First-principles data

Within DD-r2SCANH, titanite-type CaAlSiO4F is found to have a theoretical bandgap of 9.48 eV.